Relaxed structures from a DFT study of these cases:
- a Se vacancy with added H near the interface of amorphous Al2O3 on monolayer WSe2
- a Se vacancy near the interface of amorphous Al2O3 on monolayer WSe2

They can include metastable forms and reference structures, such as a clean host or a free molecule. Learned potentials proposed many of the starting structures, and made any amorphous part.

A periodic cell (Al64H9O100Se31W16, charge -3), relaxed in r2SCAN+rVV10:
220
Lattice="13.1978 0 0 0 11.4296 0 0 0 19.3007" pbc="T T T"
Se 10.782 0.323 1.504
Se 0.951 0.324 1.586
Se 4.223 0.324 1.645
Se 2.545 3.202 1.629
Se 5.836 3.18 1.635
Se 4.189 6.032 1.642
Se 9.114 8.834 1.575
Se 5.846 8.898 1.649
Se 7.558 0.327 1.681
Se 9.11 3.22 1.65
Se 0.855 6.022 1.671
Se 7.5 6.022 1.673
Se 10.804 6.032 1.738
Se 2.518 8.885 1.651
Se 12.413 8.933 1.667
Se 12.369 3.161 1.797
W 9.301 10.672 3.247
W 12.448 10.984 3.233
W 10.589 2.099 3.298
W 0.961 2.179 3.304
W 4.189 2.245 3.309
W 7.497 2.309 3.329
W 2.534 5.096 3.321
W 5.827 5.069 3.321
W 0.867 7.932 3.314
W 4.186 7.931 3.3
W 7.502 7.944 3.315
W 10.705 7.962 3.317
W 2.55 10.81 3.297
W 5.867 10.803 3.311
W 9.142 5.061 3.359
W 12.446 5.084 3.385
H 10.776 0.249 4.121
Se 7.646 0.307 4.907
Se 12.367 3.034 4.936
Se 12.385 9.035 4.914
Se 0.873 0.336 4.967
Se 4.216 0.332 4.974
Se 2.544 3.19 4.983
Se 5.818 3.177 5.003
Se 0.889 6.037 5.021
Se 4.189 6.039 4.98
Se 7.48 6.033 4.985
Se 10.79 6.062 5.007
Se 2.528 8.894 4.952
Se 5.819 8.893 4.955
Se 9.146 8.906 5.037
Se 9.132 3.136 5.07
H 1.399 8.029 7.019
H 1.7 11.057 6.961
H 9.482 6.328 7.331
H 7.42 8.962 7.309
O 12.333 0.74 7.662
O 9.7 10.494 7.735
O 6.933 9.67 7.762
O 1.488 10.621 7.809
O 1.36 2.441 7.918
O 1.275 7.755 7.947
O 9.402 5.598 7.952
Al 10.627 0.61 8.078
O 6.809 6.283 8.138
O 4.174 7.682 8.078
O 9.101 1.337 8.232
O 6.99 3.583 8.307
O 12.103 9.121 8.341
Al 8.027 11.133 8.305
O 6.66 0.803 8.415
O 4.234 2.098 8.39
Al 12.931 2.337 8.407
O 11.562 3.336 8.398
O 12.001 6.111 8.407
Al 5.313 9.098 8.408
O 4.31 4.915 8.509
Al 12.999 10.703 8.542
Al 5.298 3.482 8.646
O 4.247 10.487 8.611
Al 12.823 7.529 8.679
Al 10.837 4.865 8.825
Al 7.883 5.12 8.799
Al 5.302 6.475 8.852
Al 5.053 0.61 8.98
Al 2.679 7.488 8.988
Al 10.529 9.616 8.997
Al 2.566 2.175 9.059
Al 8.114 2.458 9.072
Al 2.442 10.444 9.341
O 9.212 3.841 9.525
O 11.328 11.187 9.637
O 2.26 6.02 9.848
O 5.895 8.198 9.774
O 9.721 8.387 9.853
O 2.664 0.642 10.003
O 0.695 10.264 10.016
O 8.309 10.667 10.066
O 13.116 1.888 10.208
Al 3.557 4.775 10.181
O 2.844 8.829 10.175
O 2.419 3.35 10.419
O 0.069 7.589 10.444
O 5.204 3.565 10.499
O 4.869 6.099 10.626
O 5.059 0.795 10.729
O 7.695 1.931 10.686
O 7.531 5.19 10.66
O 10.552 5.642 10.655
Al 11.914 0.862 11.113
Al 0.941 6.132 11.087
Al 8.449 9.127 11.057
Al 9.14 4.547 11.225
O 13.186 4.611 11.234
Al 10.614 7.405 11.249
Al 13.125 9.359 11.344
Al 8.501 0.443 11.425
Al 5.678 7.8 11.442
Al 0.843 2.959 11.46
Al 3.473 0.761 11.644
O 10.196 1.062 11.631
Al 6.096 1.974 11.567
Al 5.97 4.894 11.575
O 11.404 8.996 11.702
O 8.995 7.618 11.931
Al 2.932 8.833 11.96
O 6.819 9.083 11.976
O 10.377 3.612 12.145
Al 11.646 4.876 12.14
O 12.582 10.979 12.223
O 9.008 10.234 12.448
O 3.555 10.505 12.377
O 1.83 1.13 12.536
O 1.929 6.343 12.473
O 1.255 9.009 12.524
O 7.008 0.555 12.566
O 12.506 1.99 12.632
O 6.538 3.447 12.642
O 6.364 6.513 12.62
O 11.587 6.625 12.636
O 4.308 7.945 12.591
O 4.257 2.034 12.784
O 1.732 3.596 13.028
O 4.438 4.925 13.001
Al 10.761 10.141 13.047
O 8.685 5.272 13.119
Al 8.026 6.9 13.116
Al 10.528 2.057 13.185
Al 0.274 0.644 13.452
Al 7.298 9.828 13.547
O 8.677 2.352 13.721
Al 2.566 5.246 13.685
O 12.166 4.445 13.797
Al 4.916 6.633 13.767
Al 2.692 2.105 13.872
Al 5.17 3.373 13.9
O 10.736 0.217 14.03
Al 8.012 3.959 14.041
Al 3.887 10.521 14.111
Al 7.484 1.151 14.15
Al 0.421 3.684 14.338
Al 11.725 7.211 14.271
O 7.817 8.193 14.303
Al 1.119 9.1 14.268
O 10.893 8.833 14.362
O 5.518 10.109 14.593
O 0.444 10.684 14.674
O 3.294 0.604 14.847
O 0.915 2.011 14.829
O 3.481 6.355 14.796
O 2.822 9.243 14.822
O 7.877 10.994 14.77
O 6.1 1.954 14.923
O 10.918 2.471 14.932
O 3.621 3.349 14.923
O 6.484 4.461 14.857
O 0.132 7.783 14.921
O 1.36 5.025 15.019
Al 11.158 4.196 15.286
O 10.988 6.065 15.437
O 5.745 7.143 15.404
Al 10.599 0.815 15.712
O 9.224 4.287 15.735
Al 7.469 7.804 16.031
Al 10.501 9.109 16.111
O 12.725 3.754 16.208
O 8.849 1.356 16.296
Al 4.315 6.587 16.307
Al 5.71 10.293 16.374
O 12.225 0.696 16.47
O 9.335 7.865 16.486
Al 0.152 10.735 16.509
O 9.88 10.651 16.539
Al 8.178 11.054 16.523
Al 3.179 0.656 16.623
Al 6.529 4.841 16.562
Al 9.524 6.09 16.59
Al 2.97 9.108 16.65
Al 6.031 1.907 16.696
Al 0.313 2.028 16.659
Al 3.547 3.605 16.683
Al 0.818 4.933 16.694
O 7.661 6.147 16.787
Al 0.134 7.954 16.765
O 7.123 9.367 16.792
O 12.097 9.221 16.852
O 4.021 10.524 16.937
O 1.482 0.617 17.03
Al 8.889 2.961 16.952
O 4.75 4.944 16.959
O 1.285 9.322 16.965
O 6.538 0.292 17.059
O 4.282 2.014 17.135
O 7.091 3.259 17.246
O 1.913 3.64 17.25
O 3.687 7.752 17.339
O 0.438 6.425 17.418
O 10.276 2.895 17.989
O 10.211 5.453 18.036
H 11.832 2.341 18.329
H 10.434 3.825 18.283
O 12.826 2.208 18.365
H 10.361 5.953 18.849
H 13.145 2.741 19.122

A periodic cell (Al64H9O100Se31W16, charge -3), relaxed in r2SCAN+rVV10:
220
Lattice="13.1978 0 0 0 11.4296 0 0 0 19.3007" pbc="T T T"
Se 8.802 8.963 1.533
Se 12.185 8.966 1.517
Se 0.566 0.392 1.64
Se 3.902 0.407 1.621
Se 7.237 0.407 1.645
Se 10.498 0.414 1.554
Se 2.235 3.267 1.629
Se 5.553 3.257 1.632
Se 8.829 3.291 1.597
Se 0.571 6.119 1.65
Se 3.89 6.114 1.608
Se 7.2 6.116 1.628
Se 2.229 8.971 1.637
Se 5.551 8.988 1.627
Se 12.104 3.338 1.672
Se 10.49 6.206 1.77
W 10.463 2.313 3.224
W 12.052 10.779 3.247
W 0.559 2.344 3.289
W 3.892 2.309 3.292
W 7.24 2.35 3.298
W 8.804 5.127 3.312
W 2.248 5.179 3.295
W 5.535 5.173 3.289
W 12.169 5.164 3.35
W 0.551 8.026 3.295
W 3.902 8.004 3.281
W 7.207 8.025 3.281
W 10.508 8.25 3.27
W 8.952 10.789 3.254
W 2.245 10.889 3.281
W 5.558 10.89 3.294
H 10.489 11.254 4.224
Se 0.503 0.393 4.878
Se 7.317 0.393 4.912
Se 2.233 3.264 4.946
Se 10.474 6.231 4.896
Se 2.239 8.969 4.926
Se 5.54 8.977 4.941
Se 3.898 0.412 4.962
Se 8.893 3.204 4.997
Se 12.079 3.193 4.976
Se 5.549 3.259 4.957
Se 0.602 6.124 4.99
Se 3.895 6.114 4.963
Se 7.187 6.119 4.956
Se 8.823 9.004 5.024
Se 12.155 9.028 5.055
H 1.467 8.05 7.04
H 1.782 11.052 6.966
H 7.412 9.137 7.058
H 9.556 6.242 7.287
O 12.391 0.728 7.694
O 6.981 9.682 7.746
O 9.763 10.465 7.75
O 1.555 10.627 7.807
O 1.424 2.406 7.937
O 9.468 5.545 7.947
O 1.348 7.737 7.96
Al 10.688 0.581 8.104
O 4.244 7.66 8.086
O 9.164 1.311 8.238
O 6.877 6.242 8.159
O 7.047 3.553 8.312
Al 8.091 11.106 8.334
O 4.302 2.076 8.404
Al 12.999 2.312 8.446
O 11.639 3.319 8.431
O 12.059 6.095 8.416
Al 5.385 9.077 8.401
O 12.175 9.099 8.36
O 6.743 0.808 8.463
O 4.37 4.898 8.524
Al 13.065 10.683 8.55
O 4.318 10.471 8.616
Al 5.359 3.467 8.661
Al 12.894 7.504 8.691
Al 10.902 4.844 8.839
Al 7.954 5.08 8.811
Al 5.373 6.456 8.866
Al 5.124 0.591 8.999
Al 2.751 7.467 9.002
Al 10.596 9.584 9.008
Al 2.635 2.152 9.075
Al 8.153 2.412 9.082
Al 2.514 10.426 9.344
O 9.267 3.801 9.537
O 11.39 11.157 9.657
O 5.966 8.189 9.78
O 2.329 6 9.864
O 9.796 8.361 9.875
O 2.736 0.619 10.018
O 0.769 10.237 10.016
O 8.372 10.638 10.086
O 13.189 1.859 10.235
Al 3.627 4.757 10.199
O 2.919 8.813 10.183
O 2.488 3.329 10.432
O 5.267 3.549 10.514
O 0.139 7.564 10.457
O 4.943 6.084 10.64
O 5.129 0.773 10.746
O 7.768 1.907 10.715
O 7.602 5.16 10.677
O 10.617 5.609 10.667
Al 11.983 0.833 11.133
Al 1.01 6.108 11.104
Al 8.521 9.096 11.076
Al 9.207 4.505 11.233
O 0.06 4.584 11.249
Al 10.686 7.377 11.264
Al 8.571 0.415 11.447
Al 5.751 7.777 11.449
Al 0.002 9.335 11.353
Al 0.918 2.935 11.478
Al 6.166 1.945 11.591
Al 6.042 4.87 11.591
Al 3.544 0.738 11.66
O 10.267 1.031 11.654
O 11.481 8.968 11.723
O 9.07 7.59 11.95
Al 3.01 8.817 11.969
O 6.893 9.055 11.994
O 10.445 3.579 12.161
Al 11.713 4.844 12.153
O 12.665 10.952 12.231
O 3.632 10.485 12.393
O 2.001 6.314 12.488
O 1.332 8.986 12.532
O 9.079 10.206 12.466
O 7.076 0.524 12.586
O 1.904 1.105 12.552
O 6.437 6.489 12.635
O 11.66 6.593 12.647
O 4.381 7.923 12.601
O 12.575 1.961 12.654
O 6.609 3.421 12.66
O 4.333 2.01 12.8
O 1.808 3.569 13.043
O 4.512 4.902 13.018
O 8.758 5.243 13.142
Al 8.1 6.87 13.134
Al 10.832 10.108 13.066
Al 10.604 2.027 13.206
Al 0.349 0.616 13.465
Al 7.372 9.8 13.567
O 8.75 2.32 13.747
Al 2.643 5.221 13.7
O 12.236 4.414 13.81
Al 4.99 6.613 13.781
Al 2.768 2.079 13.889
Al 5.245 3.35 13.919
O 10.818 0.184 14.05
Al 8.087 3.929 14.062
Al 3.965 10.497 14.127
Al 7.551 1.122 14.167
Al 11.801 7.18 14.283
O 7.894 8.166 14.321
Al 1.196 9.075 14.277
Al 0.495 3.658 14.35
O 10.966 8.8 14.377
O 5.595 10.082 14.609
O 0.518 10.659 14.689
O 0.991 1.985 14.844
O 3.557 6.332 14.812
O 2.898 9.219 14.833
O 7.954 10.97 14.79
O 3.37 0.58 14.864
O 6.172 1.927 14.942
O 3.696 3.325 14.94
O 6.561 4.431 14.878
O 0.209 7.757 14.928
O 10.995 2.439 14.953
O 1.433 5 15.028
Al 11.233 4.166 15.303
O 5.825 7.113 15.419
O 11.067 6.036 15.451
Al 10.676 0.783 15.734
O 9.307 4.257 15.763
Al 7.55 7.774 16.049
Al 10.579 9.076 16.126
O 12.804 3.727 16.222
O 8.938 1.327 16.338
Al 4.395 6.561 16.323
Al 5.788 10.265 16.392
O 12.302 0.669 16.499
O 9.413 7.835 16.504
Al 0.228 10.707 16.527
Al 8.258 11.026 16.545
Al 3.257 0.631 16.64
Al 6.61 4.813 16.584
Al 9.61 6.062 16.613
O 9.958 10.617 16.553
Al 6.11 1.88 16.716
Al 0.387 1.997 16.664
Al 3.629 3.582 16.7
Al 0.899 4.909 16.703
Al 3.048 9.083 16.661
O 7.743 6.117 16.811
Al 0.213 7.927 16.773
O 7.201 9.338 16.809
O 12.176 9.193 16.863
O 1.56 0.593 17.046
Al 8.975 2.935 16.989
O 4.831 4.92 16.977
O 1.364 9.296 16.976
O 4.098 10.499 16.951
O 6.615 0.265 17.076
O 4.36 1.99 17.153
O 7.17 3.23 17.269
O 1.998 3.626 17.268
O 0.53 6.403 17.428
O 3.771 7.731 17.352
O 10.364 2.894 18.027
O 10.33 5.449 18.053
H 10.518 3.834 18.298
O 12.937 2.211 18.385
H 11.948 2.383 18.376
H 10.367 5.925 18.898
H 0.135 2.752 19.086

A periodic cell (Al64H9O100Se31W16, charge -3), relaxed in r2SCAN+rVV10:
220
Lattice="13.1978 0 0 0 11.4296 0 0 0 19.3007" pbc="T T T"
Se 10.889 0.519 1.487
Se 9.223 9.031 1.548
Se 1.06 0.523 1.574
Se 4.324 0.525 1.623
Se 2.647 3.398 1.62
Se 5.939 3.374 1.618
Se 9.214 3.418 1.636
Se 4.293 6.221 1.62
Se 7.606 6.212 1.648
Se 2.623 9.086 1.623
Se 5.949 9.095 1.614
Se 12.521 9.137 1.648
Se 7.663 0.524 1.652
Se 0.963 6.223 1.665
Se 10.911 6.225 1.711
Se 12.483 3.36 1.775
W 9.405 10.87 3.221
W 12.555 11.185 3.217
W 10.698 2.297 3.277
W 1.066 2.372 3.296
W 4.292 2.441 3.295
W 7.601 2.5 3.308
W 2.646 5.29 3.309
W 5.934 5.264 3.301
W 9.25 5.259 3.341
W 0.977 8.144 3.296
W 4.29 8.128 3.267
W 7.605 8.139 3.28
W 10.812 8.153 3.292
W 2.658 11.004 3.279
W 5.972 10.999 3.279
W 12.544 5.281 3.37
H 10.885 0.455 4.101
Se 7.745 0.494 4.884
Se 12.469 3.228 4.922
Se 2.645 9.091 4.934
Se 5.925 9.089 4.917
Se 12.483 9.236 4.893
Se 0.982 0.523 4.963
Se 4.326 0.522 4.952
Se 9.236 3.326 5.049
Se 2.649 3.383 4.976
Se 5.926 3.372 4.985
Se 0.998 6.246 4.996
Se 4.302 6.24 4.958
Se 7.584 6.237 4.962
Se 10.889 6.263 4.995
Se 9.247 9.098 5
H 1.307 7.431 7.005
H 1.684 11.005 6.962
H 9.464 6.25 7.315
H 7.398 8.881 7.389
O 12.304 0.687 7.672
O 6.906 9.613 7.797
O 9.667 10.449 7.77
O 1.46 10.585 7.813
O 1.333 2.407 7.936
O 9.379 5.535 7.953
O 1.233 7.652 7.958
Al 10.6 0.567 8.107
O 4.145 7.634 8.104
O 6.783 6.236 8.153
O 9.071 1.291 8.258
O 6.963 3.534 8.331
Al 7.999 11.084 8.339
O 6.628 0.746 8.429
O 4.206 2.054 8.41
Al 12.906 2.281 8.425
O 11.523 3.265 8.412
O 11.978 6.041 8.427
Al 5.279 9.053 8.441
O 12.068 9.058 8.359
O 4.282 4.869 8.533
Al 12.971 10.639 8.534
O 4.215 10.442 8.627
Al 5.271 3.436 8.669
Al 12.786 7.466 8.712
Al 10.807 4.8 8.84
Al 7.859 5.073 8.813
Al 5.276 6.427 8.873
Al 5.022 0.564 8.998
Al 2.644 7.433 9.008
Al 10.502 9.568 9.024
Al 2.536 2.13 9.077
Al 8.089 2.413 9.099
Al 2.408 10.399 9.346
O 9.187 3.797 9.546
O 11.303 11.138 9.656
O 5.869 8.149 9.8
O 2.245 5.97 9.891
O 9.692 8.34 9.881
O 2.633 0.593 10.019
O 0.663 10.205 10.015
O 8.274 10.618 10.097
O 13.09 1.841 10.226
Al 3.537 4.722 10.211
O 2.806 8.782 10.184
O 2.394 3.298 10.442
O 5.175 3.519 10.521
O 0.037 7.538 10.471
O 4.851 6.05 10.648
O 5.029 0.747 10.747
O 7.665 1.882 10.708
O 7.505 5.144 10.678
O 10.524 5.596 10.675
Al 11.889 0.811 11.13
Al 0.915 6.083 11.116
Al 8.416 9.077 11.084
Al 9.114 4.503 11.247
O 13.158 4.561 11.255
Al 10.585 7.357 11.276
Al 13.097 9.317 11.361
Al 8.471 0.395 11.452
Al 0.816 2.91 11.48
Al 5.648 7.743 11.466
Al 6.067 1.92 11.593
Al 5.947 4.844 11.595
Al 3.442 0.712 11.661
O 10.169 1.01 11.651
O 11.377 8.95 11.73
O 8.965 7.568 11.957
Al 2.903 8.787 11.972
O 6.787 9.028 12.003
O 10.35 3.562 12.162
Al 11.618 4.827 12.162
O 12.568 10.933 12.232
O 3.529 10.455 12.394
O 1.888 6.296 12.51
O 1.228 8.963 12.539
O 8.974 10.182 12.475
O 6.978 0.509 12.59
O 1.803 1.08 12.556
O 6.334 6.459 12.648
O 4.274 7.891 12.608
O 12.477 1.941 12.652
O 6.508 3.398 12.663
O 11.555 6.574 12.66
O 4.229 1.984 12.804
O 4.404 4.874 13.022
O 1.701 3.544 13.051
O 8.655 5.219 13.138
Al 7.997 6.847 13.142
Al 10.723 10.083 13.075
Al 10.503 2.008 13.202
Al 0.246 0.592 13.47
Al 7.263 9.769 13.575
O 8.649 2.3 13.736
Al 2.533 5.193 13.711
O 12.134 4.394 13.82
Al 4.882 6.58 13.79
Al 2.662 2.052 13.893
Al 5.138 3.322 13.921
O 10.712 0.161 14.05
Al 7.977 3.905 14.056
Al 3.856 10.469 14.13
Al 7.459 1.098 14.178
Al 11.693 7.157 14.296
O 7.788 8.137 14.331
Al 1.089 9.046 14.283
Al 0.389 3.629 14.36
O 10.855 8.777 14.388
O 5.486 10.052 14.615
O 0.411 10.63 14.692
O 3.449 6.302 14.82
O 2.79 9.191 14.841
O 7.845 10.936 14.791
O 3.263 0.551 14.868
O 6.07 1.902 14.943
O 0.883 1.957 14.851
O 3.59 3.296 14.945
O 6.452 4.41 14.877
O 0.101 7.731 14.94
O 10.888 2.417 14.951
O 1.327 4.969 15.044
Al 11.125 4.142 15.309
O 5.713 7.089 15.428
O 10.956 6.012 15.462
Al 10.568 0.761 15.731
O 9.193 4.234 15.756
Al 7.439 7.747 16.058
Al 10.467 9.054 16.139
O 12.691 3.699 16.231
O 8.811 1.302 16.301
Al 4.283 6.533 16.331
Al 5.677 10.237 16.398
O 12.192 0.641 16.494
O 9.304 7.808 16.518
Al 0.119 10.681 16.528
Al 8.144 10.998 16.545
Al 3.145 0.602 16.644
Al 6.495 4.786 16.584
Al 9.494 6.033 16.619
O 9.847 10.598 16.562
Al 5.996 1.851 16.716
Al 0.277 1.974 16.684
Al 3.513 3.551 16.706
Al 0.783 4.878 16.717
Al 2.937 9.056 16.671
O 7.629 6.09 16.813
Al 0.102 7.9 16.785
O 7.091 9.312 16.815
O 12.064 9.166 16.873
O 1.449 0.562 17.049
Al 8.852 2.904 16.965
O 4.717 4.89 16.982
O 1.252 9.268 16.985
O 3.988 10.471 16.958
O 6.504 0.237 17.08
O 4.248 1.96 17.155
O 7.057 3.203 17.264
O 1.878 3.584 17.273
O 0.4 6.371 17.438
O 3.654 7.7 17.361
O 10.237 2.83 18
O 10.18 5.39 18.065
H 11.792 2.275 18.345
H 10.396 3.758 18.3
O 12.787 2.159 18.393
H 10.383 5.909 18.854
H 13.091 2.752 19.113

A periodic cell (Al64H9O100Se31W16, charge -2, net moment 1 μB), relaxed in r2SCAN+rVV10:
220
Lattice="13.1978 0 0 0 11.4296 0 0 0 19.3007" pbc="T T T"
Se 7.645 0.696 1.534
Se 10.965 0.671 1.506
Se 9.312 9.228 1.536
Se 1.12 0.702 1.558
Se 4.369 0.688 1.58
Se 6.017 3.536 1.6
Se 9.312 3.543 1.638
Se 2.712 3.554 1.597
Se 1.047 6.387 1.638
Se 4.367 6.372 1.583
Se 7.694 6.356 1.6
Se 2.698 9.247 1.578
Se 6.015 9.243 1.559
Se 12.613 9.269 1.586
Se 12.573 3.543 1.726
Se 10.982 6.395 1.689
W 9.309 11.183 3.146
W 4.36 8.287 3.222
W 7.671 8.288 3.219
W 2.725 11.16 3.245
W 6.028 11.162 3.225
W 12.65 11.256 3.194
W 10.868 2.45 3.286
W 1.112 2.556 3.279
W 4.359 2.595 3.261
W 7.664 2.571 3.266
W 2.727 5.446 3.279
W 6.022 5.44 3.265
W 9.319 5.413 3.313
W 12.621 5.45 3.34
W 1.055 8.319 3.265
W 10.945 8.344 3.26
H 11.49 0.799 4.21
Se 1.065 0.678 4.923
Se 4.39 0.675 4.912
Se 7.736 0.656 4.903
Se 12.566 3.439 4.936
Se 6.014 3.529 4.929
Se 4.383 6.403 4.922
Se 7.667 6.41 4.932
Se 6.005 9.245 4.86
Se 2.732 9.25 4.904
Se 9.309 9.332 4.873
Se 12.58 9.371 4.897
Se 9.31 3.45 4.994
Se 2.725 3.539 4.951
Se 1.083 6.416 4.954
Se 10.956 6.438 4.961
H 1.294 7.399 7.014
H 1.658 11.007 6.981
H 9.445 6.225 7.332
H 7.38 8.673 7.622
O 12.26 0.641 7.657
O 6.884 9.485 7.817
O 9.627 10.38 7.777
O 1.418 10.553 7.804
O 1.306 2.34 7.921
O 9.359 5.485 7.939
O 1.216 7.625 7.966
Al 10.558 0.501 8.105
O 6.765 6.193 8.142
O 4.121 7.572 8.108
O 9.029 1.229 8.249
O 6.955 3.472 8.331
O 12.036 9.012 8.347
O 6.562 0.612 8.367
O 4.182 1.999 8.404
Al 12.877 2.231 8.425
O 11.511 3.236 8.386
O 11.955 6.01 8.398
Al 7.955 10.997 8.353
O 4.277 4.803 8.533
Al 5.237 8.996 8.469
Al 12.932 10.598 8.533
O 4.161 10.376 8.614
Al 5.262 3.367 8.686
Al 12.766 7.427 8.716
Al 10.797 4.767 8.836
Al 7.839 5.029 8.809
Al 5.257 6.367 8.879
Al 4.977 0.494 8.987
Al 2.621 7.38 9.018
Al 10.475 9.511 9.036
Al 2.509 2.075 9.07
Al 8.113 2.389 9.11
Al 2.368 10.342 9.345
O 9.186 3.763 9.547
O 11.274 11.087 9.65
O 5.836 8.081 9.813
O 2.218 5.91 9.882
O 9.659 8.279 9.88
O 2.605 0.538 10.011
O 0.629 10.148 10.005
O 8.248 10.556 10.103
O 13.061 1.787 10.217
Al 3.51 4.665 10.205
O 2.779 8.729 10.19
O 2.37 3.242 10.435
O 5.165 3.45 10.527
O 0.013 7.485 10.471
O 4.823 5.984 10.649
O 5.001 0.685 10.735
O 7.632 1.816 10.682
O 7.484 5.093 10.668
O 10.513 5.555 10.667
Al 11.862 0.764 11.132
Al 0.894 6.029 11.115
Al 8.397 9.021 11.099
Al 9.101 4.476 11.25
O 13.139 4.507 11.252
Al 10.568 7.307 11.279
Al 13.074 9.265 11.362
Al 8.445 0.34 11.451
Al 0.792 2.851 11.482
Al 5.627 7.691 11.481
O 10.141 0.965 11.646
Al 6.036 1.865 11.578
Al 5.923 4.792 11.594
Al 3.417 0.655 11.656
O 11.35 8.903 11.717
O 8.951 7.514 11.967
Al 2.879 8.727 11.979
O 6.768 8.972 12.012
O 10.329 3.517 12.156
Al 11.604 4.775 12.164
O 12.542 10.882 12.23
O 3.505 10.401 12.393
O 1.776 1.033 12.547
O 1.875 6.249 12.503
O 1.202 8.913 12.539
O 8.954 10.133 12.478
O 6.951 0.466 12.579
O 12.455 1.892 12.643
O 6.316 6.403 12.649
O 4.254 7.835 12.617
O 6.495 3.346 12.661
O 11.542 6.524 12.659
O 4.209 1.931 12.796
O 1.68 3.495 13.05
O 4.387 4.817 13.02
O 8.632 5.162 13.128
Al 10.704 10.035 13.073
Al 10.479 1.962 13.202
Al 7.979 6.794 13.15
Al 0.22 0.543 13.469
Al 7.238 9.708 13.588
O 8.627 2.247 13.74
Al 2.512 5.145 13.71
O 12.112 4.341 13.82
Al 4.866 6.522 13.797
Al 2.638 2.001 13.887
Al 5.107 3.267 13.917
O 10.696 0.114 14.045
Al 7.912 3.839 14.001
Al 3.836 10.417 14.128
Al 7.43 1.044 14.167
Al 11.68 7.107 14.295
O 7.77 8.082 14.34
Al 1.068 9 14.283
Al 0.368 3.581 14.36
O 10.841 8.727 14.384
O 5.466 9.999 14.615
O 0.388 10.582 14.693
O 0.855 1.905 14.847
O 3.432 6.245 14.824
O 2.769 9.141 14.84
O 7.822 10.89 14.788
O 3.239 0.5 14.862
O 6.046 1.852 14.935
O 3.564 3.243 14.943
O 6.427 4.36 14.871
O 0.087 7.681 14.94
O 10.868 2.367 14.953
O 1.305 4.923 15.041
Al 11.101 4.096 15.309
O 5.697 7.032 15.435
O 10.95 5.97 15.466
Al 10.546 0.707 15.727
O 9.202 4.198 15.789
Al 7.424 7.692 16.069
Al 10.448 8.997 16.134
O 12.672 3.651 16.233
O 8.802 1.248 16.313
Al 4.264 6.482 16.336
Al 5.656 10.187 16.399
O 12.165 0.587 16.504
O 9.287 7.753 16.524
Al 0.097 10.628 16.527
Al 8.126 10.949 16.54
Al 3.12 0.555 16.637
Al 6.479 4.736 16.577
Al 9.484 5.975 16.625
O 9.826 10.541 16.556
Al 5.975 1.802 16.708
Al 0.243 1.921 16.677
Al 3.492 3.504 16.703
Al 0.764 4.834 16.714
Al 2.917 9.006 16.667
O 7.613 6.035 16.825
Al 0.085 7.849 16.78
O 7.072 9.262 16.818
O 12.044 9.112 16.877
Al 8.837 2.856 16.962
O 4.701 4.838 16.985
O 1.233 9.22 16.989
O 3.966 10.424 16.958
O 6.485 0.189 17.079
O 1.423 0.519 17.054
O 4.226 1.911 17.152
O 7.038 3.15 17.258
O 1.863 3.551 17.285
O 0.375 6.322 17.448
O 3.634 7.652 17.364
O 10.195 2.801 18.04
O 10.178 5.369 18.091
H 11.752 2.266 18.338
H 10.352 3.737 18.321
O 12.749 2.133 18.394
H 10.475 5.942 18.807
H 13.073 2.784 19.046
